First-principles data

A (001) film of TiPSe (about 12 Å thick (on the ordered crystal's own axes), with S for the outermost Se) was studied in DFT-PBEsol, where its mean NN distance equals 2.476 Å, its thickness t measured between outermost atomic centres equals 10.50 Å and its nearest-neighbour separation between a substitutional atom and the host film equals 2.551 Å.

A two-dimensional structure of InScS₃ was studied in TASK, where its computed maximum gap around the Fermi energy equals 2.895 eV and its computed gap between the highest occupied and lowest unoccupied levels equals 2.895 eV.

Mo₂ZrSiC₄(11-20) surface (space group P3m1, no. 156) (5.1 Å film) was studied in AM05, where its electronic density of states near the Fermi level (within about 0.2 eV) equals 0.307 states/eV per atom.

Within TM, the Ga_Al defect (site 2 of 3) in Al₅Co (space group P-3m1, no. 164) (1 in 20) (remark: doubtful: it includes the strain energy of another functional's geometry) is found to have an energy of substitution of 0.11 eV.

The neutral V_Hf defect (8-fold site) in Ru₂TaHf₃ (space group P4/mmm, no. 123) (24-atom cell, from the pure elements) was studied in vdW-DF2 (remark: doubtful: it includes the strain energy of another functional's geometry), where its formation enthalpy equals 2.72 eV.

Au₅Ta(110) surface (space group P4/mmm, no. 123) (8.2 Å film) was studied in r2SCAN+SOC (remark: doubtful: it includes the strain energy of another functional's geometry), where its surface energy γ equals 1.43 J/m².

AlNi₄(001) surface (space group Imma, no. 74) (5.9 Å film) was studied in DFT-PBEsol, where its computed energy band gap equals 0.00 eV.

Within PET-OMat-S (machine-learned potential), Co3TlInO8 (space group Cm) is found to have a Hill shear modulus of 57.44 GPa, a Young's modulus (Voigt–Reuss–Hill average) of 152.8 GPa, a Γ-point frequency of the computational cell's topmost phonon branch of 618.2 cm^-1, an energy of mixing ΔE_mix (reference states: Co₃In₂O₈ and Co₃Tl₂O₈, both in space group C2/m) of 4.649 meV/atom, a Poisson's ratio (Hill) of 0.330 and a polycrystalline P-wave velocity of 5.601 km s⁻¹.

ordered Mg₀.₁₂₅Cd₀.₈₇₅Se₀.₃₇₅Te₀.₆₂₅ (space group Cm, no. 8) was studied in r2SCAN0, where its computed maximum gap around the Fermi energy equals 2.420 eV and its computed gap between the highest occupied and lowest unoccupied levels equals 2.420 eV.

Within DFT-r2SCAN, a neutral F interstitial in elpasolite-type K2LiFeF6 (space group Fm-3m) (30-atom cell) is found to have a displacement d_max of the most displaced host atom of 1.060 Å.

A (100) slab of Mo₄W₄Nb₃ (about 14 Å thick (on the ordered crystal's own axes), with Ta for the outermost W) was studied in WC, where its electronic density of states near the Fermi level (within about 0.2 eV) equals 0.760 states/eV per atom.

The Nb_Hg defect in cinnabar (mercury sulfide) (space group P3₂21, no. 154) (1 in 12) was studied in r2SCAN+rVV10, where its a-axis lattice constant equals 4.015 Å, its c-axis length equals 9.650 Å, its mean dopant–neighbour distance over the 2 closest atoms equals 2.393 Å and its per-atom volume change ΔV/V0 equals -3.884 %.

Cu substituting for V in Mg3V2O8 (space group Cmce) (1 in 4) was studied in SCAN, where its net spin magnetization integrated over the cell equals 4 Bohr magnetons and its largest local spin magnetic moment μ_spin equals 0.951 Bohr magnetons.

Within DFT-PBEsol, Ga₂MgTe₄ (space group I-42m, no. 121) is found to have a bulk modulus B of 31 GPa.

N substituting for O (next to 1 Ga and 2 Ta) in GaTaO4 (space group Cmmm) (1 in 16) was studied in rMS-RPBEl (remark: doubtful: it includes the strain energy of another functional's geometry), where its energy of substitution equals 4.61 eV.

Within DFT-PBEsol, the Nb_Zr defect in B1 zirconium carbide (1 in 16) is found to have an energy of substitution of 0.42 eV.